Simulation summary

According to HSE06, ordered Si0.5Ge0.5 (R-3m, No. 166) has a calculated direct band gap of 1.726 eV. At the r2SCAN level, In2KCSb (P4mm, No. 99) (+3% biaxial strain in (001), no Poisson relaxation) shows a DOS near E_F (about ±0.2 eV) of 0.321 states/eV per atom and a mean in-plane stress (negative in compression) of 2.425 GPa. At the HSE06@PBE level, a freestanding sheet of Ga4Te2SeS (uniaxial Δa/a_0 = -2%, with a the shortest lattice vector) (remark: doubtful) shows a conduction band minimum below the vacuum level of 3.54 eV. According to PET-OMAD-S+D3(BJ) (machine-learned potential), ordered In0.6Sc0.4N (R-3m, No. 166) has a bulk modulus K of 192 GPa. According to LDA, TiZr2HfN4 (F222, No. 22) has a DOS near E_F (about ±0.4 eV) of 0.363 states/eV per atom. At the GFN1-xTB (tight binding) level, TiS2 (P63/mmc) shows a DOS near E_F (about ±0.2 eV) of 0.430 states/eV per atom and a ΔE relative to Fd-3m of 96.34 meV per atom. At the r2SCAN0 level, PZT 50/50 (R3m, No. 160) shows a calculated band gap of 5.15 eV. According to PET-OMAD-S (machine-learned potential), Rb4Sb3Br3 (Cm) has a mean atomic volume of 39.7 A^3/atom. According to PBEsol, BeGeCTe (R3m, No. 160) has a DOS near E_F (about ±0.2 eV) of 0.513 states/eV per atom and a mean carrier speed at the Fermi energy of 7.332 10⁵ m/s. According to PBEsol, IrMoO5 (Amm2) (+1.2% biaxial strain in the (001) plane) has a mean atomic volume of 13.2 A^3/atom. At the PBEsol level, ordered Mg0.5Cd0.5Ag (Fm-3m, No. 225) shows a DOS near E_F (about ±0.2 eV) of 0.261 states/eV per atom and a mean carrier speed at the Fermi energy of 13.79 10⁵ m/s. At the rev-vdW-DF2 level, AlSb2PTe5 (P-3m1, No. 164) (P-3m1 configuration, 0% heteroatomic pairs) shows a ρ of 6.080 g/cm3, a mean nearest-neighbour distance of 2.949 Å, a lattice parameter a of 4.252 Å and a unit cell dimension c of 32.78 Å. At the PBE level, cubic magnesium stannide shows a lowest optical phonon frequency at Γ (imaginary shown as negative) of 183.7 1/cm. According to LDA, Ge2As2Te5 (P-3m1) (+1% uniaxial strain along [11-20]) has a total energy per atom referenced to zero strain of 0.582 meV per atom and a uniaxial tensile stress (negative in compression) of 0.800 GPa. At the optB88-vdW level, ordered Hf0.25Zr0.75N (P4/mmm, No. 123) (remark: doubtful: it includes the strain energy of another functional's geometry) shows an E_f of -1.97 eV per atom. According to r2SCAN, RbCdBr3 (P63mc) has a calculated direct band gap of 3.426 eV.